| Formula | System | Functional | Remark | Quadrupole coupling C_Q of ¹⁷O [MHz] | Field-gradient asymmetry η |
|---|---|---|---|---|---|
| amorphous Ga-Zn-O with Ga:Zn = 5:1 | O atom (bonded to 3 Ga; 2.81 Å from the defect) at interstitial H (charge -1; as a hydroxyl; nearest metals Ga at 2.4 Å, Zn at 2.5 Å, Zn at 2.5 Å, Ga at 2.6 Å and Ga at 2.7 Å) | r²SCAN | such values missed their lab check; a learned potential made the glass; metals trap two of the electrons; includes a lasting rearrangement of the glass | 5.84 | 0.19 |